First-principles data

We ran r2SCAN meta-GGA on hydrogen in an interstitial position (H_{i}) in w-AlN (total spin moment of 1 μB in the 0 charge state and 0 μB in the -1 charge state) (remark: one charge is never the lowest (negative U); this method missed its lab check) and found that its transition level above valence band (0/-1) is 1.87 eV and its transition level below conduction band (0/-1) is 3.03 eV.
When vanadium on Mo's site in free-standing monolayer 2H-MoS2 is calculated with HSE06 hybrid DFT (remark: such values missed their lab check), the transition level above valence band (+1/0) is -0.10 eV, the transition level below conduction band (+1/0) is 2.33 eV, the transition level relative to the vacuum level (+1/0) is -6.48 eV, the transition level above valence band (0/-1) is 0.77 eV, the transition level below conduction band (0/-1) is 1.46 eV and the transition level relative to the vacuum level (0/-1) is -5.61 eV.
When a substitutional molybdenum impurity at the hafnium site (Mo_{Hf}) in HfO2 (space group No. 29) is calculated with r2SCAN with HSE06 band edges (remark: less sure for a partly filled d or f shell; the host's gap may be too narrow), the transition level above valence band (+2/+1) is 2.32 eV, the transition level below conduction band (+2/+1) is 3.77 eV, the transition level above valence band (+1/0) is 2.61 eV, the transition level below conduction band (+1/0) is 3.47 eV, the transition level above valence band (0/-1) is 3.90 eV and the transition level below conduction band (0/-1) is 2.18 eV.
We ran r2SCAN with HSE06 band edges + a hydrogenic model with r2SCAN's band mass on magnesium in an interstitial position (Mg_{i}) in beta-Ga2O3 (space group No. 12) (remark: a lower state may be missing; the host's gap may be too narrow) and found that its transition level above valence band (+2/+1) is 4.08 eV, its transition level below conduction band (+2/+1) is 0.12 eV, its transition level above valence band (+1/0) is 4.17 eV and its transition level below conduction band (+1/0) is 0.03 eV.
We ran HSE06 hybrid DFT on a substitutional nickel impurity at the germanium site (Ni_{Ge}) in zinc-blende GeSi (space group No. 216) (remark: less sure for a partly filled d or f shell; a charge may not be stable; this method missed its lab check) and found that its transition level above valence band (-1/-2) is 0.87 eV and its transition level below conduction band (-1/-2) is 0.23 eV.
When a substitutional phosphorus impurity at the boron site (P_{B}) in h-BN is calculated with r2SCAN+rVV10 with HSE06 band edges (remark: an unsure finite-size correction; the host's gap may be too narrow), the transition level above valence band (+2/+1) is 1.23 eV and the transition level below conduction band (+2/+1) is 4.29 eV.
When an oxygen–germanium divacancy (V_{O}–V_{Ge}) in tetragonal GeO2 (most stable configuration of each charge state) is calculated with r2SCAN meta-GGA (remark: not checked against measurements), the transition level above valence band (-1/-2) is 0.76 eV, the pressure coefficient of the transition level's height above the valence band (-1/-2) is 15 meV/GPa and the pressure coefficient of the transition level's depth below the conduction band (-1/-2) is 37 meV/GPa.
When a vanadium atom replacing one tungsten atom in a freestanding 2H-phase WS2 monolayer biaxially stretched by 2% is calculated with dielectric-dependent range-separated hybrid r2SCAN (remark: such values missed their lab check), the transition level above valence band (+1/0) is -0.01 eV, the transition level below conduction band (+1/0) is 2.43 eV, the transition level relative to the vacuum level (+1/0) is -6.33 eV, the transition level above valence band (0/-1) is 1.02 eV, the transition level below conduction band (0/-1) is 1.40 eV and the transition level relative to the vacuum level (0/-1) is -5.30 eV.
When arsenic in an interstitial position (As_{i}) in Al7ScN8 (space group No. 8) (ordered alloy) is calculated with HSE06 hybrid DFT (remark: a lower state may be missing; the host's gap may be too narrow; this method missed its lab check), the transition level above valence band (+3/+1) is 2.10 eV, the transition level below conduction band (+3/+1) is 3.27 eV, the transition level above valence band (+1/0) is 2.22 eV, the transition level below conduction band (+1/0) is 3.15 eV, the transition level above valence band (0/-1) is 3.54 eV and the transition level below conduction band (0/-1) is 1.84 eV.
We ran r2SCAN+rVV10 with spin–orbit coupling on a vacancy of Se in free-standing monolayer GaSe (remark: such values missed their lab check) and found that its transition level above valence band (+2/+1) is -0.36 eV, its transition level below conduction band (+2/+1) is 2.93 eV, its transition level relative to the vacuum level (+2/+1) is -6.42 eV, its transition level above valence band (+1/0) is 0.07 eV, its transition level below conduction band (+1/0) is 2.50 eV and its transition level relative to the vacuum level (+1/0) is -5.99 eV.
When interstitial F next to interstitial H in alpha-quartz SiO2 (space group P3221) (net spin 1 μB at charge -1 and 0 μB at charge -2) is calculated with r2SCAN meta-GGA (remark: one charge is never the lowest (negative U); the pair isn't bound at some charges; this method missed its lab check), the transition level above valence band (-1/-2) is 4.44 eV and the transition level below conduction band (-1/-2) is 2.17 eV.
When oxygen in an interstitial position (O_{i}) in zinc-blende GaSb is calculated with DD-RSH-CAM (remark: an unsure finite-size correction; a lower state may be missing; spin-orbit coupling matters here, and is left out; a charge may not be stable; this method missed its lab check), the transition level above valence band (0/-2) is 1.00 eV and the transition level below conduction band (0/-2) is 0.01 eV.
We ran rev-vdW-DF2 on Mn_Mo–V_Te complex in free-standing monolayer 2H-MoTe2 (remark: its spin or shape changed in this method; such values missed their lab check) and found that its transition level above valence band (-1/-2) is 1.46 eV, its transition level below conduction band (-1/-2) is -0.35 eV and its transition level relative to the vacuum level (-1/-2) is -3.62 eV.
We ran dielectric-dependent range-separated hybrid r2SCAN on Mo adatom on free-standing monolayer phosphorene (remark: the same atoms are lower as another defect; such values missed their lab check) and found that its transition level above valence band (+1/0) is 0.25 eV, its transition level below conduction band (+1/0) is 1.90 eV, its transition level relative to the vacuum level (+1/0) is -5.51 eV, its transition level above valence band (0/-1) is 1.79 eV, its transition level below conduction band (0/-1) is 0.36 eV and its transition level relative to the vacuum level (0/-1) is -3.97 eV.
We ran HSE06 hybrid DFT on a substitutional tantalum impurity at the yttrium site (Ta_{Y}) in trigonal YOF (remark: spin-orbit coupling matters here, and is left out; less sure for a partly filled d or f shell; the host's gap may be too narrow) and found that its transition level above valence band (+2/+1) is 4.60 eV, its transition level below conduction band (+2/+1) is 2.03 eV, its transition level above valence band (+1/0) is 5.10 eV and its transition level below conduction band (+1/0) is 1.53 eV.
When an extra Ca atom in hydrogenated amorphous silicon carbonitride (SiCN:H) with 39% H (mean over cells' lowest sites) is calculated with DD-PBE0 on r2SCAN geometries (remark: not checked against measurements; the glass is a bond-switching model), the transition level above valence band (+2/0) is 2.70 eV.